amorphous SiO2 with 4.1 OH per nm², band of the C-C stretch of CH3 bonded to C (the lower in wavenumber of 2 such; 2 modes per cell) at the reacting site after the step O-H* + SiMe3(NEt2) → O-SiMe2(NEt2)* + CH4, 1.5 nm² cell by r2SCAN+rVV10 (remark: such values missed their lab check in r2SCAN+rVV10; one small patch, and a learned potential made the glass; the product may have lower forms) -> lowest harmonic frequency in the band 890 cm⁻¹, position of the band's highest-lying mode in the harmonic approximation 908 cm⁻¹
NH₂/H-terminated Si(100)-(2×1) (one of each per dimer, all NH₂ on the same side of the dimer row), band of the rock of CH3 bonded to C (mixed with the C-C stretch of CH3 bonded to C; the higher in wavenumber of 2 such; 2 modes per cell) at the reacting site after the step N-H* + Hf(NEtMe)4 → N-Hf(NEtMe)3* + HNEtMe, 1.2 nm² surface cell by r2SCAN+rVV10 (remark: the product may have lower forms) -> lowest harmonic frequency in the band 1063 cm⁻¹, position of the band's highest-lying mode in the harmonic approximation 1069 cm⁻¹